DFT results

compound	system	functional	remark	result
otherwise H-saturated Si(110)	reaction SiH2Cl2(g) → SiH2Cl* + Cl* (dissociative adsorption) at two top atoms that surface each other across a trough (bare Si and bare Si), slab model with a 1.25 nm² lateral cell	r2SCAN+rVV10	this method missed its lab check on barriers; a lower path may exist	activation barrier (from the adsorbed state) 0.40 eV; transition-state energy (relative to the separated reactants) 0.10 eV; reverse barrier 2.42 eV; overall barrier (largest rise from any state to a later one) 0.40 eV
methylated amorphous SiO2 (a model of SiOCH), with 2.8 Si-CH3 and 1.4 OH per nm²	reaction Ru(dmbd)(CO)3 → Ru(dmbd)(CO)2* + CO (Ru(dmbd)(CO)3 = tricarbonyl(2,3-dimethylbutadiene)ruthenium), 1.45 nm² cell	r2SCAN+rVV10	this method missed its lab check on barriers; one patch of a glass that a learned potential made; the slab may have a lower form	activation barrier (from the adsorbed state) 1.62 eV; transition-state energy (relative to the separated reactants) 0.94 eV
a-HfO2 with an OH site density of 6.7 sites/nm²	reaction C3H9OSi* + H* → C3H10OSi at a full inhibitor layer of (diethylamino)trimethylsilane (bound by SiMe3(NEt2) + H* → SiC3H9* + C4H11N; 2.5 per nm²), 1.19 nm² of surface per supercell	HSE06-D3(BJ)//r2SCAN+rVV10	r2SCAN+rVV10 missed its lab check on layers' densities and losses; one patch of a glass that a learned potential made	activation barrier 1.25 eV; reaction energy (to the adsorbed products) 1.13 eV; reaction energy (to the separated products) 2.10 eV; desorption energy of the gaseous product 0.97 eV
bare Si0.5Ge0.5(100), with buckled dimers (p(2×2))	reaction GeCl4 → GeCl3* + Cl*, 1.22 nm² cell	HSE06-D3(BJ)//r2SCAN+rVV10	r2SCAN+rVV10 missed its lab check on barriers; a lower path may exist; one random arrangement of the alloy	activation barrier (from the adsorbed state) 0.23 eV; transition-state energy (relative to the separated reactants) -0.45 eV